Simulation summary

formula  symmetry  system  functional  calculated widest DOS gap near the Fermi level EF [eV]  calculated highest occupied to lowest unoccupied eigenvalue gap [eV]
Mg2Al2Se5  P-3m1  In substituting for Al, 1 in 8  sX-LDA  1.615  1.615